| compound | space group | theory | remark | largest atom-resolved magnetic moment [μB] | saturation magnetic polarisation J_s [T] | energy gain of the FM state over the most stable alternative spin configuration [meV per magnetic atom] |
|---|---|---|---|---|---|---|
| Sr₃MnO₅ | No. 15 | r2SCAN+U | the magnetic order is undecided | 2.70 | 0.09 | -4 |